1. cubic indium oxide, Mo at the In position paired with F at an interstitial site, charge 0, spin 1, on the In site with 6 O at a mean 2.19 Å, about C1 symmetry, nucleus: In with 6 O at 2.13 to 2.25 Å, 3.34 Å from the atom with the most spin: r2SCAN on HSE06 geometries (remark: rough, as it's sensitive to the k-mesh; the isotropic part lacks core polarization) isotropic ¹¹⁵In hyperfine coupling a 153 MHz, axial ¹¹⁵In hyperfine coupling b (A∥ = a + 2b) 2.39 MHz
2. lone scandium adatom on suspended monolayer 1H-MoSe2 with one oxygen dopant replacing an Se atom of the upper face: RPBE on r2SCAN+rVV10 geometries (remark: not checked against measurements; a trap on the path costs more to leave; from below, a trap on the path costs more to leave) barrier to pass through the sheet from where it lands (from above) 2.34 eV, barrier to pass through the sheet from where it lands (from below) 1.11 eV
3. adjacent Nb_W–O_Se complex in free-standing monolayer 2H-WSe2: HSE06 (remark: not checked against measurements) binding energy (positive if they attract) (between neutral defects) 0.25 eV
4. amorphous indium zinc oxide with an atomic In:Zn ratio of 2:1, O atom (bonded to 2 In and 2 Zn; 2.81 Å from the defect) at an O vacancy holding two H (charge 0; as two H on metals; the missing O was bonded to 2 In and 2 Zn; nearest metals Zn at 2.1 Å, In at 2.3 Å, In at 2.5 Å, In at 3.0 Å and Zn at 3.3 Å): LAK on r2SCAN geometries (remark: such values missed their lab check; a learned potential made the glass; includes a lasting rearrangement of the glass; the sign means little, as η is near 1) quadrupole coupling C_Q of ¹⁷O -2.63 MHz
5. hydroxylated monoclinic ZrO2(-111), with 4.5 bridging OH per nm², surface Zr atom (bonded to 7 O, and to F of the adsorbate; 1.6 Å below the adsorbate-free surface's top heavy atom) beside intact adsorbed WF6, coverage 0.75 per nm²: r2SCAN ΔSCF on r2SCAN+rVV10 geometries (remark: its lab check passed, but had no case like this; a bond of the surface opens; less sure for a transition metal in a compound) core-level Zr 3d5/2 binding-energy shift (relative to the substrate's own line) 0.47 eV, initial-state part of the Zr 3d5/2 shift (relative to the substrate's own line) 0.36 eV, final-state (screening) part of the Zr 3d5/2 shift (relative to the substrate's own line) 0.11 eV
6. diamond-cubic Ge (Fd-3m), Cu on Ge's site, at the measured lattice, charge 0, spin 1/2, about Cs symmetry, nucleus: Ge with 4 Ge at 2.45 to 2.46 Å, 3.99 Å from the atom with the most spin, mean of 2 alike: r2SCAN on HSE06 geometries (remark: probably depends on the cell's size; sensitive to the k-mesh) net spin on the atom (in its Voronoi cell) 0.035 electrons
7. reaction of adsorbed Ni(tmeda)Cl2 with adsorbed Al(CH3)3 to give adsorbed Ni(tmeda)Cl and adsorbed Al(CH3)3Cl on Al-terminated Ni2Al3(10-11), tmeda: tetramethylethylenediamine: r2SCAN+rVV10//rev-vdW-DF2 (remark: the same calculation in rev-vdW-DF2 missed its lab check; only an estimate, as no saddle converged) activation barrier from the separately adsorbed reactants 1.00 eV
8. bare Ni(111) substrate, ordered monolayer of the carboxylic acid C7H5F9O2 (R-COOH → RCOO* + ½ H2, R = 1H,1H,2H,2H-perfluorohexyl): BEEF-vdW on rev-vdW-DF2 geometries (remark: this kind of calculation missed its lab check) packing density with the lowest energy per molecule (out of 2.4, 2.75 and 3.21) 3.21 molecules/nm²
9. polar orthorhombic (Pca21) HfO2 with La on 12.5% of the cation sites and compensating vacancies on 3.12% of the O sites, with the dopants filling adjacent cation planes in turn, normal to the polar phase's c axis, stress-free, Hf28La4O62 cell, lowest unconstrained path found for polarization reversal in 32 formula units: r2SCAN (remark: not checked against measurements; the polar phase is strongly distorted) switching barrier 98.8 meV per formula unit
10. bond cleavage in CH3CH2I* to yield CH3CHI* and H* on Rh(111) with an acetylacetonate adlayer of 1.9 ligands nm⁻², 1.57 nm² cell, acac: acetylacetonate: rev-vdW-DF2 (remark: this method missed its lab check on clean surfaces' barriers; the clean surface's cell may differ in width; the clean surface's value is doubtful) energy of the transition state less that on the clean surface, both relative to the gas 0.59 eV
11. a-In–Ga–Zn–O with cation ratio In:Ga:Zn = 1:1:2, Zn atom (bonded to 4 O; 3.94 Å from the defect) at an O vacancy holding one H (charge +1; as H on metal; the missing O was bonded to 1 Ga and 2 Zn; nearest metals Ga at 1.9 Å, Zn at 1.9 Å, Zn at 2.5 Å, Ga at 3.3 Å and Zn at 3.4 Å): LAK on r2SCAN geometries (remark: such values missed their lab check; a learned potential made the glass) quadrupole coupling C_Q of ⁶⁷Zn -26.8 MHz
12. clean RuO2(110) surface, ordered monolayer of the phosphonic acid C4H11O3P (R-PO(OH)2 → RPO3H* + H*, R = butyl, H* on a surface anion), packing density 2.55 molecules/nm², 1 per supercell: r2SCAN+rVV10 on rev-vdW-DF2 geometries (remark: not checked against measurements; r2SCAN+rVV10's magnetism here may be an artefact) work function of the uncoated surface 5.61 eV
13. amorphous phase of InGaZnO4 (270 K/ps quench), O atom (neighbours Ga at 1.80 Å (which has 4 O), Ga at 1.91 Å (5 O), In at 2.18 Å (5 O); 1.93 Å from the defect) at an O vacancy (charge +2; the missing O was bonded to 1 In, 2 Ga and 1 Zn; nearest metals Ga at 2.1 Å, In at 2.2 Å, Ga at 2.3 Å, Zn at 2.4 Å and Ga at 3.6 Å), broadened by 1 eV, energy scale aligned to the experimental peak of ZnO: r2SCAN with half a core hole (remark: not checked against measurements; a learned potential made the glass) peak cross-section of the O K-edge absorption (the only peak) 1.31 Mb
14. adsorbed CH2CNH → adsorbed CH2CN + adsorbed H on η2-CuAl(001) with Al/Cu termination, lattice axes labelled so that b < c < a: optB88-vdW//rev-vdW-DF2 (remark: not checked against measurements) reaction energy (each species adsorbed separately) 0.32 eV
15. wurtzite GaN (P63mc), B on Ga's site next to interstitial F, charge 0, C1 but nearly Cs symmetry, local vibrational mode: the 2nd highest of 7: RPBE at r2SCAN's lattice harmonic wavenumber 805 cm-1
16. bare hexagonal La2O3(0001), reaction La(acnac)2* + Hacnac(g) → La(acnac)3* + H* (on O) (acnac = 4-iminopent-2-en-2-olate) at a top La atom (originally bonded to 6 O), 1.20 nm² cell: ωB97M-V//r2SCAN+rVV10 (remark: not checked against measurements; a state may be metastable; crowded by its periodic images) reaction energy of the ligand's uptake -1.56 eV
17. a-In–Ga–Zn–O with cation ratio In:Ga:Zn = 3:1:1, Ga atom (bonded to 5 O; 3.77 Å from the defect) at an O vacancy with one H 2.8 Å away (charge -1; as H on metal; the missing O was bonded to 3 In; the metals nearest to the vacant site are In at 1.6 Å, In at 1.8 Å, In at 2.3 Å, In at 3.2 Å and Ga at 3.6 Å): HSE06 on r2SCAN geometries (remark: such values missed their lab check; a learned potential made the glass; it may ionize in a larger cell; metals trap two of the electrons, and in HSE06 such forms are almost never as stable as charge +1) quadrupole coupling C_Q of ⁷¹Ga -26.1 MHz
18. cubic scandium oxide (Ia-3), N at the O position, charge +4, C1 symmetry, local vibrational mode: the 2nd highest of 2, an asymmetric O-N-O stretch: r2SCAN share of the mode's kinetic energy (on the defect's N) 0.59, share of the mode's kinetic energy (on an O 1.37 Å from the defect's N) 0.23, share of the mode's kinetic energy (on an O 1.36 Å from the defect's N) 0.14, angle of the motion from a ⟨110⟩ direction (for the defect's N) 7 degrees
19. Al(Me-amd)(CH3)2 adsorbed on Al-terminated θ-CuAl2(001), Me-amd: N,N'-dimethylacetamidinate: r2SCAN+rVV10//rev-vdW-DF2 (remark: the same calculation in rev-vdW-DF2 missed its lab check on binding energies; some starts fell apart, so it may be short-lived) harmonic free energy of adsorption at 10 Pa (300 °C) 0.05 eV
20. amorphous indium zinc oxide with an atomic In:Zn ratio of 1:5, In atom (bonded to 5 O; 3.67 Å from the defect) at an O vacancy (charge 0; the missing O was bonded to 2 In and 2 Zn; nearest metals In at 1.2 Å, Zn at 2.0 Å, In at 2.5 Å, Zn at 2.7 Å and Zn at 3.6 Å): r2SCAN (remark: not checked against measurements; a learned potential made the glass; with the core hole its sign may differ) initial-state In 1s binding-energy shift (relative to its element's mean in the defect-free film) 0.34 eV, initial-state In 1s binding-energy shift (relative to the same atom without the defect) 0.08 eV
21. amorphous HfO2 with 6.7 F per nm², O atom (bonded to C) of intact adsorbed CO2, coverage 0.84 per nm²: r2SCAN on r2SCAN+rVV10 geometries (remark: one small patch, and a learned potential made the glass; the surface is metastable, as it has a lower form; a bond of the surface opens; less sure, as electrons probably drifted into a level that the hole pulls down) Bader charge of O (with the core hole, counting its charge) -0.57 e, adsorbate's gain of Bader electrons with the core hole (which overstates the charge transfer) 0.15
22. amorphous indium zinc oxide with an atomic In:Zn ratio of 5:1, O atom (bonded to 2 In and 2 Zn; 2.88 Å from the defect) at interstitial H (charge -1; as a hydroxyl; nearest metals Zn at 2.2 Å, In at 2.4 Å, In at 2.5 Å, In at 2.7 Å and In at 3.1 Å): LAK on r2SCAN geometries (remark: such values missed their lab check; a learned potential made the glass; the structure isn't a minimum in HSE06; it may ionize in a larger cell; metals trap two of the electrons, and in HSE06 such forms are almost never as stable as charge +1; includes a lasting rearrangement of the glass) quadrupole coupling C_Q of ¹⁷O 1.69 MHz
23. amorphous Ga-Zn oxide (Ga:Zn = 1:1), O atom (bonded to 1 Ga and 2 Zn; 3.41 Å from the defect) at an O vacancy holding two H (charge +2; as one H on metal and a hydroxyl; the missing O was bonded to 2 Ga and 1 Zn; nearest metals Zn at 1.7 Å, Ga at 1.8 Å, Ga at 3.0 Å, Ga at 3.1 Å and Ga at 3.6 Å): LAK on r2SCAN geometries (remark: such values missed their lab check; a learned potential made the glass; includes a lasting rearrangement of the glass) quadrupole coupling C_Q of ¹⁷O 4.70 MHz
24. a-In–Ga–Zn–O with cation ratio In:Ga:Zn = 3:2:1, Zn atom (bonded to 4 O; 3.12 Å from the defect) at an O vacancy holding two H (charge 0; as two H on metals; the missing O was bonded to 1 In and 2 Ga; nearest metals Ga at 2.1 Å, In at 2.1 Å, Ga at 2.4 Å, Ga at 3.2 Å and In at 3.7 Å): HSE06 on r2SCAN geometries (remark: such values missed their lab check; a learned potential made the glass) quadrupole coupling C_Q of ⁶⁷Zn 17.4 MHz